First-principles data

Task: estimate the r2SCAN+rVV10 result for MgGe8Te2 (P-3m1).
Answer: average volume per atom 25 Å3/atom

Task: estimate the r2SCAN result for Fe3Ni(112) surface (Cmmm).
Answer: γ_surf 2.4 J/m2

Q: What does r2SCAN give for GdBeBO4 (P1)?
A: The elastic shear modulus is 95 GPa and the Young modulus is 242 GPa.

Task: estimate the band alignment (HSE06, as a correction to r2SCAN) result for the (11-20) surface of SrCa2WO6 (R3) (against: GaN) (remark: a learned potential puts a cut that couldn't be used 0.24 J/m² lower).
Answer: HSE06 conduction band offset relative to GaN 0.69 eV, HSE06 hole injection barrier from GaN 1.10 eV and HSE06 limiting barrier height from GaN at the most stable surface 0.69 eV

Task: estimate the r2SCAN result for CuTiRuO6 (Cmmm).
Answer: formation enthalpy -1.7 eV per atom

Q: What does r2SCAN give for TaMo4Si (P42/mmc)?
A: The average volume per atom is 15 Å3/atom.

Task: estimate the r2SCAN result for Mg2Zr3Sb3N (P63/mcm).
Answer: average volume per atom 20 Å3/atom

Task: estimate the r2SCAN result for PdReN2(20-21) surface (P63/mmc).
Answer: γ_surf 2.6 J/m2

Task: estimate the r2SCAN result for the (100) surface of BeGe20Si10N40 (Pm) (remark: may be polar).
Answer: γ_surf 1.8 J/m2

Task: estimate the HSE06 result for Ag24(AsO4)7(PO4) (P-4).
Answer: computed electronic band gap 1.5 eV

Task: estimate the r2SCAN+rVV10 result for Rb2HI (R-3m).
Answer: K0 11 GPa

Q: What does the study of a defect (r2SCAN+rVV10, against HSE06's band edges) give for interstitial hydrogen (H_i) in Hg2SnSe4 (I-4)?
A: The formation energy of the defect with the Fermi level at mid-gap, under growth conditions that favour it is 0.73 eV.

Q: What does r2SCAN give for ZrTi4N5(001) surface (I4/m)?
A: The WF is 2.6 eV.

Q: What does r2SCAN give for MnSc4AlNb6O24(010) surface (P-1) (on: anion)?
A: The E_ads(H) on an anion is -1.11 eV.

Q: What does r2SCAN give for pyrochlore gadolinium zirconate(211) surface?
A: The γ_surf is 1.6 J/m2.

Q: What does r2SCAN give for BaSrAlTaO6 (P63/mmc)?
A: The density is 6.94 g cm⁻³, the energy relative to the most stable decomposition products is 42 meV per atom and the cohesive energy (E_coh) is 6.54 eV per atom.

Task: estimate the r2SCAN+rVV10 result for Nd3Cu3Sb4 (I-43d).
Answer: density 8.08 g cm⁻³ and energy relative to the most stable decomposition products -10 meV per atom

Q: What does PBEsol give for the (101) surface of AcCuSb2 (I4/mmm)?
A: The γ_surf is 0.8 J/m2.

Q: What does r2SCAN+rVV10 give for Rb2Zr9N9 (P4/nmm)?
A: The formation enthalpy is -1.7 eV per atom.

Q: What does r2SCAN give for Mg19TiO20 (Cmmm)?
A: The elastic shear modulus is 128 GPa and the Young modulus is 305 GPa.

Q: What does r2SCAN give for Mg2Ti3Pd17Au6 (P4/mmm)?
A: The K0 is 169 GPa.

Q: What does r2SCAN give for Ti10C9Bi (P3m1)?
A: The density is 5.90 g cm⁻³, the energy relative to the most stable decomposition products is 46 meV per atom, the cohesive energy (E_coh) is 6.77 eV per atom and the N(EF) is 0.20 per eV per atom.

Q: What does r2SCAN give for Ti2Fe2CoGa (P-3m1)?
A: The density is 7.63 g cm⁻³, the energy relative to the most stable decomposition products is 72 meV per atom and the cohesive energy (E_coh) is 4.68 eV per atom.

Task: estimate the r2SCAN result for Ti7O13 (C2/m).
Answer: computed electronic band gap 0.0 eV

Q: What does r2SCAN give for a neutral indium vacancy defect (VIn) in inverse spinel cadmium indium sulfide (Imma)?
A: The vacancy-induced change in total magnetic moment is 0.00 μB.

Q: What does HSE06 give for chalcopyrite CdSiSb2?
A: The computed minimum vertical gap between the valence and conduction bands is 0.84 eV and the bandgap calculated with spin–orbit coupling (SOC) is 0.69 eV.

Task: estimate the r2SCAN result for KIr2PtGa4 (P4/mmm).
Answer: average volume per atom 19 Å3/atom

Task: estimate the r2SCAN result for AgAl3As2S2 (Pmc21).
Answer: density 3.78 g cm⁻³, energy relative to the most stable decomposition products 32 meV per atom and cohesive energy (E_coh) 3.91 eV per atom

Q: What does r2SCAN give for Sn7Ge9O24 (R3)?
A: The Young modulus is 64 GPa.

Q: What does r2SCAN give for As4Se3S3 (Cm) (temperature: 300, doping: 20)?
A: The n-type Nv*K* at 300 K and a carrier density of 10²⁰ cm⁻³ is 3.6, the n-type PF_best/PF_worst at 300 K and the optimal doping for the best axis is 16.1, the complexity factor Nv*K* at a hole doping level of 10²⁰ cm⁻³ and T = 300 K is 3.8 and the p-type PF_best/PF_worst at 300 K and the optimal doping for the best axis is 2.6.

Task: estimate the HSE06, with the vacuum from r2SCAN+rVV10 result for CuNbF8(001) surface (C2/m).
Answer: IP (HSE06) 11.78 eV and electron affinity χ of the lowest-energy surface calculated with HSE06 7.94 eV

Task: estimate the r2SCAN result for CoNiSi (Pnma).
Answer: density 7.58 g cm⁻³, energy relative to the most stable decomposition products 6 meV per atom, cohesive energy (E_coh) 5.10 eV per atom and N(EF) 0.53 per eV per atom